First-principles data

RPBE on rescaled rev-vdW-DF2 geometries run on (100) face of rhodium with one iridium atom incorporated substitutionally in its first atomic layer (remark: the same calculation in rev-vdW-DF2 missed its lab check on pure metals) finished: Ir_Rh defect formation energy with chemical potentials from solid Ir and solid Rh = 0.21 eV, segregation energy E_seg with respect to the same type of site at a depth of 3.7 Å (negative if this site is favoured) = 0.26 eV
PBEsol on r2SCAN geometries run on Au-for-Ta substitution in amorphous Ta40W35Si25, sample mean, one value per site (remark: not checked against measurements; a learned potential made the glass; only 2 sites gave a value) finished: E_sub (vs. bulk Au and bulk Ta) = 1.08 eV
BEEF-vdW on rescaled rev-vdW-DF2 geometries run on single niobium solute atom on a substitutional site 4.6 Å below the (111) surface of platinum (remark: the same calculation in rev-vdW-DF2 missed its lab check on pure metals) finished: Nb_Pt defect formation energy with chemical potentials from solid Nb and solid Pt = -3.27 eV
RPBE on rescaled rev-vdW-DF2 geometries run on Pd in place of one Ti atom 4.0 Å below the Al-terminated Al3Ti(110) surface (remark: the same calculation in rev-vdW-DF2 missed its lab check on pure metals) finished: Pd_Ti defect formation energy with chemical potentials from solid Pd and solid Ti = -0.11 eV
r2SCAN+rVV10 on rescaled rev-vdW-DF2 geometries run on single zinc solute atom on a substitutional site 4.4 Å below the (10-11) surface of ruthenium (remark: the same calculation in rev-vdW-DF2 missed its lab check on pure metals) finished: Zn_Ru defect formation energy with chemical potentials from solid Zn and solid Ru = 0.43 eV
rev-vdW-DF2 run on TiN(100) with In in place of one Ti atom 4.2 Å below the surface (remark: this method missed its lab check on pure metals) finished: ΔE for host + InH3(g) → host with In in place of one Ti + 3/2 H2(g) + Ti(s) = 4.18 eV
rev-vdW-DF2 run on one Rh atom filling a single Ta vacancy 1.3 Å beneath the Al-terminated (110) facet of Al3Ta (remark: this method missed its lab check on pure metals) finished: Rh_Ta defect formation energy with chemical potentials from solid Rh and solid Ta = -0.28 eV, segregation energy E_seg with respect to the same type of site at a depth of 4.0 Å (negative if this site is favoured) = 0.13 eV
r2SCAN+rVV10 on rescaled rev-vdW-DF2 geometries run on Sc in place of one Co atom in the top plane of the ferromagnetic Co(0001) surface (remark: the same calculation in rev-vdW-DF2 missed its lab check on pure metals) finished: incorporation energy of Sc in place of Co with respect to crystalline Sc and ferromagnetic crystalline Co = -0.88 eV, segregation energy E_seg with respect to the same type of site at a depth of 4.0 Å (negative if this site is favoured) = -1.42 eV
RPBE on rescaled rev-vdW-DF2 geometries run on one Pd atom filling a single Ta vacancy 4.2 Å beneath the Si-terminated (10-12) facet of TaSi2 (remark: the same calculation in rev-vdW-DF2 missed its lab check on pure metals) finished: Pd_Ta defect formation energy with chemical potentials from solid Pd and solid Ta = 1.81 eV
DFT (r2SCAN) run on Au-for-Mo substitution in amorphous Mo2C, sample mean, one value per site (remark: not checked against measurements; a learned potential made the glass) finished: E_sub (vs. bulk Au and bulk Mo) = 1.30 eV
r2SCAN+rVV10 on rescaled rev-vdW-DF2 geometries run on substitutional Zr at the Co site 2.1 Å below the Al/Co-terminated CoAl(110) surface (remark: the same calculation in rev-vdW-DF2 missed its lab check on pure metals; the slab may have a lower magnetic state) finished: incorporation energy of Zr in place of Co with respect to crystalline Zr and ferromagnetic crystalline Co = 1.34 eV, segregation energy E_seg with respect to the same type of site at a depth of 4.1 Å (negative if this site is favoured) = -1.83 eV
RPBE on rescaled rev-vdW-DF2 geometries run on Zr in place of one Co atom in the top plane of the Co/Si-terminated CoSi2(110) surface, Zr relaxes off the site (remark: the same calculation in rev-vdW-DF2 missed its lab check on pure metals) finished: incorporation energy of Zr in place of Co with respect to crystalline Zr and ferromagnetic crystalline Co = 0.11 eV, segregation energy E_seg with respect to the same type of site at a depth of 3.8 Å (negative if this site is favoured) = -1.87 eV
RPBE on rescaled rev-vdW-DF2 geometries run on Pt in place of one Ti atom 3.8 Å below the Si/Ti-terminated Ti5Si3(0001) surface (remark: the same calculation in rev-vdW-DF2 missed its lab check on pure metals) finished: Pt_Ti defect formation energy with chemical potentials from solid Pt and solid Ti = 0.08 eV
rev-vdW-DF2 run on Sc_Ni in NiSi(010) (Ni/Si-terminated, site depth 3.3 Å), lattice parameters b < a < c (remark: this method missed its lab check on pure metals; metastable, as a structure with a displaced host atom lies over 1 eV lower) finished: incorporation energy of Sc in place of Ni with respect to crystalline Sc and ferromagnetic crystalline Ni = 1.69 eV, segregation energy E_seg with respect to the same type of site at a depth of 5.0 Å (negative if this site is favoured) = -0.20 eV
RPBE on rescaled rev-vdW-DF2 geometries run on single Pd-for-Ta substitution 3.7 Å deep in the N-terminated ε-TaN(10-11) slab (remark: the same calculation in rev-vdW-DF2 missed its lab check on pure metals; metastable, as a structure with a displaced host atom lies over 1 eV lower) finished: Pd_Ta defect formation energy with chemical potentials from solid Pd and solid Ta = 4.88 eV
BEEF-vdW on rescaled rev-vdW-DF2 geometries run on single nickel solute atom on a substitutional site 5.2 Å below the (111) surface of molybdenum (remark: the same calculation in rev-vdW-DF2 missed its lab check on pure metals) finished: substitutional incorporation energy of Ni from its ferromagnetic elemental solid, with the displaced Mo placed in solid Mo = 0.99 eV